First-principles data

Task: estimate the DFT (r2SCAN) result for Pt6CuAgZn (Fmm2, no. 42).
Answer: average volume per atom 14.8 A^3/atom

Q: What does PET-OMat-S (machine-learned potential) give for Fe5CoPdPt3 (Pmm2, no. 25)?
A: The average volume per atom is 13.5 A^3/atom.

Q: What does SevenNet-0 (machine-learned potential) give for Pd2NiTe6 (P-31m)?
A: The average volume per atom is 25.1 A^3/atom.

Task: estimate the DFT (PBEsol) result for Ir2In5 (C2/c, no. 15).
Answer: average volume per atom 20.2 A^3/atom

Task: estimate the rVV10 result for BiSb5SeTe8 (Cm, no. 8).
Answer: average volume per atom 34.0 A^3/atom

Q: What does PET-OMAD-S (machine-learned potential) give for Ca4Pd3Cu (Pmm2)?
A: The average volume per atom is 22.6 A^3/atom.

Q: What does DFT (PBEsol) give for WMoAl2N4 (P3m1, no. 156)?
A: The average volume per atom is 11.1 A^3/atom.

Q: What does hybrid DFT (HSE06) give for RbKS (Pnma)?
A: The average volume per atom is 32.9 A^3/atom.

Q: What does DFT (PBEsol) give for Y2Ni3TlGe4 (P-4m2, no. 115)?
A: The average volume per atom is 17.0 A^3/atom.

Task: estimate the PET-OMat-S (machine-learned potential) result for V5W3Pd4 (I4mm, no. 107).
Answer: average volume per atom 14.8 A^3/atom

Task: estimate the DFT (PBEsol) result for SrAc2S2H4 (I4/mmm, no. 139).
Answer: average volume per atom 18.4 A^3/atom

Q: What does DFT (PBEsol) give for Mg2CoCu3O6 (Pm, no. 6) (remark: doubtful)?
A: The average volume per atom is 9.7 A^3/atom.

Task: estimate the DFT (r2SCAN) result for GaAl2As3 (P63mc).
Answer: average volume per atom 22.9 A^3/atom

Q: What does rigid-ion Morse (force field) give for ilmenite-type ZnSnO3 (R-3)?
A: The average volume per atom is 11.2 A^3/atom.

Q: What does PET-OMat-S (machine-learned potential) give for Al7BSb8 (Imm2, no. 44)?
A: The average volume per atom is 30.2 A^3/atom.

Q: What does DFT (r2SCAN) give for Mg5AgSn4 (P4/mmm)?
A: The average volume per atom is 22.4 A^3/atom.

Q: What does DFT (r2SCAN) give for Rb2AsOF5 (I4mm)?
A: The average volume per atom is 17.4 A^3/atom.

Task: estimate the DFT (r2SCAN) result for Ni5As (C2/m, no. 12).
Answer: average volume per atom 11.0 A^3/atom

Task: estimate the PET-MAD-S 1.6 (machine-learned potential) result for BaSrTe2 (R3m, no. 160).
Answer: average volume per atom 40.6 A^3/atom

Q: What does DFT (PBEsol) give for BaScCuTe2Se (Cmc21)?
A: The average volume per atom is 26.9 A^3/atom.

Q: What does HSE06+D3(BJ) give for TaNbMoS5Se (P1, no. 1)?
A: The average volume per atom is 17.8 A^3/atom.

Q: What does hybrid DFT (HSE06) give for ScCu2AlGa2 (Cccm, no. 66)?
A: The average volume per atom is 15.6 A^3/atom.

Q: What does PET-MAD-S 1.6 (machine-learned potential) give for Ag4PdSn (C2)?
A: The average volume per atom is 17.7 A^3/atom.

Task: estimate the PET-OMat-S (machine-learned potential) result for LaAuAsH (P3m1, no. 156).
Answer: average volume per atom 19.0 A^3/atom

Task: estimate the hybrid DFT (HSE06) result for InAl4As2Sb3 (Cm).
Answer: average volume per atom 27.5 A^3/atom

Task: estimate the DFT (PBEsol) result for LaLuW3O12 (Cc, no. 9).
Answer: average volume per atom 13.9 A^3/atom

Q: What does DFT (PBEsol) give for tetragonal Sr2FeReO6 (remark: doubtful)?
A: The average volume per atom is 12.0 A^3/atom.

Q: What does r²SCAN+D3(BJ)-ATM+SOC give for CsK5H4F2 (C2/m, no. 12)?
A: The average volume per atom is 22.0 A^3/atom.

Task: estimate the hybrid DFT (HSE06) result for SrPdF6 (R-3m).
Answer: average volume per atom 13.4 A^3/atom

Q: What does r²SCAN+rVV10 give for Zr5TiZn6 (Cmmm, no. 65)?
A: The average volume per atom is 17.7 A^3/atom.

Task: estimate the DFT (PBEsol) result for FeCoHfSi2 (I-4m2, no. 119).
Answer: average volume per atom 13.1 A^3/atom

Q: What does DFT (PBEsol) give for SrInP (P4/nmm)?
A: The average volume per atom is 27.9 A^3/atom.